Computed values

- Ag2Ga2Se3S (C2): Boltzmann equation in r²SCAN relative coherence contribution to the lattice thermal conductivity at 300 K (BTE, r2SCAN) 21.72 %, κL anisotropy (max/min) at 300 K from the r²SCAN phonon BTE 1.35, κ_lat along the lowest-conductivity axis (T = 300 K, BTE, r²SCAN) 0.48 W/(m·K), r2SCAN BTE mode-averaged phonon linewidth normalized by frequency at 300 K 5.16 %, isotropic average of the lattice thermal conductivity tensor at 300 K (Boltzmann transport, r2SCAN meta-GGA) 0.58 W/(m·K)